Computed values

Crystal  Symmetry  Theory  Result
InCu<sub>2</sub>Te<sub>2</sub>S  Cc  r2SCAN+rVV10  occupied Te 5s band centre relative to E<sub>F</sub> -11.36 eV; Te 5p electron count per atom (filled states) 4.5; occupied Te 5p band centre relative to E<sub>F</sub> -2.87 eV; S 3p electron count per atom (filled states) 4.8; occupied S 3p band centre relative to E<sub>F</sub> -3.84 eV
Co<sub>4</sub>TaHf  F-43m  DFT (r2SCAN)  interband part of Im ε(ω) at a photon energy of 0.5 eV 71; interband part of Im ε(ω) at a photon energy of 0.75 eV 63; interband part of Im ε(ω) at a photon energy of 1 eV 52; interband part of Im ε(ω) at a photon energy of 1.25 eV 48; interband part of Im ε(ω) at a photon energy of 1.5 eV 38; interband part of Im ε(ω) at a photon energy of 2 eV 32
InAu<sub>4</sub>Mg<sub>3</sub>  P4/mmm  DFT (r2SCAN)  unscreened Drude ħω_p 7.91 eV; minimum unscreened plasma energy over polarizations 7.84 eV; Q<sub>LSP</sub> (−ε′/ε″) at 633 nm 1.8; absorptance averaged over the solar spectrum in the opaque limit 16 %; visible light transmission (VLT) through a 10 nm film 20 %; width of the energy range where the principal components of Re ε differ in sign 0.00 eV
CoSc<sub>4</sub>Te  P2<sub>1</sub>/m  DFT (r2SCAN)  Sc 3d electron count per atom (filled states) 2.0; occupied Sc 3d band centre relative to E<sub>F</sub> -1.45 eV; Co 3d electron count per atom (filled states) 7.9; occupied Co 3d band centre relative to E<sub>F</sub> -1.80 eV; Te 5s electron count per atom (filled states) 1.7; occupied Te 5s band centre relative to E<sub>F</sub> -12.76 eV
Au<sub>8</sub>Ag<sub>3</sub>Sr  R3m  DFT (r2SCAN)  DOS(E<sub>F</sub>) (with SOC) 0.24 per eV per atom
Ga<sub>2</sub>Pd<sub>7</sub>La<sub>3</sub>  I4/mmm  DFT (r2SCAN)  ⟨ε<sub>2</sub>^inter⟩ (800–2500 nm) 28
Pt<sub>4</sub>GdLi  F-43m  DFT (r2SCAN)  position of the reflectivity dip 470 nm; reflectance at the local minimum of the reflection spectrum 52 %
Pb<sub>3</sub>Se<sub>2</sub>S  Immm  r2SCAN+rVV10  shortest Pb–S bond length 2.98 angstrom; shortest Pb–Se bond length 3.04 angstrom
HgRb<sub>2</sub>CsF<sub>5</sub>  I4/mcm  DFT (r2SCAN)  convex hull distance ΔE<sub>hull</sub> 64 meV atom⁻¹; E<sub>coh</sub> per atom 3.22 eV per atom; ρ<sub>calc</sub> 5.18 g/cm3; formation energy with SOC -2.441 eV per atom
CoAg<sub>2</sub>CaF<sub>6</sub>  P2<sub>1</sub>/c  r2SCAN+U  conduction-band density-of-states effective mass 0.34 m₀; N<sub>c</sub> at 300 K 5e+18 cm⁻³; energy difference from the first conduction band to the next with the same spin 1.70 eV; energy distance to the bottom of the conduction band of opposite spin 0.06 eV; hole eff. mass 48 m₀; hole density-of-states effective mass 20 m₀
Ti<sub>3</sub>Ca<sub>2</sub>O<sub>8</sub>  C2/m  DFT (r2SCAN)  splitting of the top two valence bands 0.11 eV
Ir<sub>6</sub>ZrMg<sub>5</sub>  Cmmm  DFT (r2SCAN)  reflectance at 450 nm 50 %; reflectance at 550 nm 53 %; reflectance at 633 nm 53 %; reflectance at 650 nm 52 %
AgCu<sub>3</sub>Ca<sub>2</sub>Ge<sub>4</sub>  P-4m2  DFT (r2SCAN)  bulk modulus B 83 GPa
Ga<sub>2</sub>CuRh<sub>4</sub>Sc  P4/mmm  DFT (r2SCAN)  interband part of Im ε(ω) at a photon energy of 3 eV 14; interband part of Im ε(ω) at a photon energy of 5 eV 9.6
GaPt<sub>5</sub>Fe<sub>2</sub>  Pbam  DFT (r2SCAN)  Fe 3d electron count per atom (filled states) 6.4; occupied Fe 3d band centre relative to E<sub>F</sub> -4.15 eV; Pt 5d electron count per atom (filled states) 9.0; occupied Pt 5d band centre relative to E<sub>F</sub> -3.91 eV; Ga 4s electron count per atom (filled states) 1.2; occupied Ga 4s band centre relative to E<sub>F</sub> -8.22 eV
CaZr4Ru5  P4/mmm  DFT (r2SCAN)  worst-axis ρ<sub>0λ</sub> 25.4 ×10⁻¹⁶ Ω m²